| Formula | Space group | Case | Method | Remark | Specific surface energy [J/m²] |
|---|---|---|---|---|---|
| Zn3K2Se4 | Ibam | (001) facet | r2SCAN+rVV10 | may be polar | 0.99 |
| Sc4S | R-3m | (0001) facet | r2SCAN+rVV10 | - | 1.25 |
| Ga2MgTh2 | P4/mbm | (100) facet | r2SCAN meta-GGA | - | 1.41 |
| K8Ag8Bi7ScCl40 | P-1 | (10-1) surface | r2SCAN meta-GGA | - | 0.13 |
| ilmenite-type cadmium metagermanate | - | (0001) facet | r2SCAN+rVV10 | - | 0.96 |
| Sc15AuBi16S48 | R3 | (10-11) facet | r2SCAN meta-GGA | - | 0.56 |
| lanthanum zirconium oxide (La2Zr2O7) | Fd-3m | (111) facet | r2SCAN meta-GGA | may be polar | 1.49 |
| barium metatantalate (BaTa2O6) | P-31m | (0001) facet | r2SCAN meta-GGA | - | 0.72 |
| ordered CdTe0.8S0.2 | R3m | (11-23) facet | r2SCAN meta-GGA | - | 0.32 |
| Bi3In2K | P-421m | (100) facet | r2SCAN+rVV10 | - | 0.42 |
| MnIr4Ga3 | Pmmm | (010) surface | r2SCAN meta-GGA | - | 1.75 |
| La3Mg7Sn4 | C2/m | (112) surface | r2SCAN+rVV10 | - | 0.87 |
| Pt2CaNaGe | Cc | (111) facet | r2SCAN meta-GGA | - | 0.95 |
| In4Pd17Se4 | I4/m | (120) facet | r2SCAN meta-GGA | - | 0.96 |
| Fe8MnHf3 | P3m1 | (10-10) facet | r2SCAN meta-GGA | - | 2.40 |
| ZrGa2I6 | R-3 | (10-11) facet | r2SCAN+D4 | - | 0.15 |